Calculated properties

According to B3LYP-D4/C-PCM with no outer waters, [MoO$_{2}$(C$_{2}$H$_{3}$O$_{3}$)(OH)(H$_{2}$O)] in water (distorted octahedral, singlet, ligand bound by 1 alcohol OH and 1 carboxyl O, protonated at coordinated alcohol O; ligand, in any protonation state: glycolate) has a bond length from Mo to the ligand's carboxyl O of 2.030 Å, a bond length from Mo to the ligand's alcohol OH of 2.309 Å, a bond length from Mo to oxo of 1.701 Å, a bond length from Mo to hydroxide of 1.901 Å and a bond length from Mo to water of 2.391 Å.